{"compound": "VRhIrZn", "space_group": "Pmm2", "method": "DFT-r2SCAN", "elastic constant C11 [GPa]": 334, "elastic constant C12 [GPa]": 168, "elastic constant C13 [GPa]": 208, "elastic constant C22 [GPa]": 337, "elastic constant C23 [GPa]": 207, "elastic constant C33 [GPa]": 273}
{"compound": "monoclinic Ca2Cu2Zn", "space_group": "C2/c", "method": "DFT-r2SCAN", "elastic constant C11 [GPa]": 78.2, "elastic constant C12 [GPa]": 30.0, "elastic constant C13 [GPa]": 48.1, "elastic constant C22 [GPa]": 80.6, "elastic constant C23 [GPa]": 36.3, "elastic constant C33 [GPa]": 78.8}
{"compound": "trigonal LaCuZnP2", "space_group": "P3m1", "method": "DFT-r2SCAN", "elastic constant C11 [GPa]": 172, "elastic constant C12 [GPa]": 40.6, "elastic constant C13 [GPa]": 52.2, "elastic constant C33 [GPa]": 177, "elastic constant C44 [GPa]": 21.2, "elastic constant C14 [GPa]": 10.0}
{"compound": "monoclinic SrPt(SO4)2", "space_group": "C2/m", "method": "DFT-r2SCAN", "remark": "elastically unstable", "elastic constant C11 [GPa]": 33.0, "elastic constant C12 [GPa]": 20.9, "elastic constant C13 [GPa]": 19.1, "elastic constant C22 [GPa]": 178, "elastic constant C23 [GPa]": 53.5, "elastic constant C33 [GPa]": 59.7}
{"compound": "tetragonal LaAuAl6", "space_group": "P4/mmm", "method": "DFT-r2SCAN", "elastic constant C11 [GPa]": 133, "elastic constant C12 [GPa]": 45.2, "elastic constant C13 [GPa]": 69.1, "elastic constant C33 [GPa]": 144, "elastic constant C44 [GPa]": 56.4, "elastic constant C66 [GPa]": 42.2}
{"compound": "PtBi2Se", "space_group": "R-3m", "method": "r2SCAN+rVV10", "elastic constant C11 [GPa]": 108, "elastic constant C12 [GPa]": 58.4, "elastic constant C13 [GPa]": 79.8, "elastic constant C33 [GPa]": 128, "elastic constant C44 [GPa]": 36.7, "elastic constant C14 [GPa]": 19.6}
{"compound": "Sc2Mo", "space_group": "C2/m", "method": "DFT-r2SCAN", "elastic constant C46 [GPa]": -7.9}
{"compound": "AgAlCr4Se8", "space_group": "F-43m", "method": "DFT-r2SCAN", "elastic constant C11 [GPa]": 107, "elastic constant C12 [GPa]": 60.0, "elastic constant C44 [GPa]": 36.7}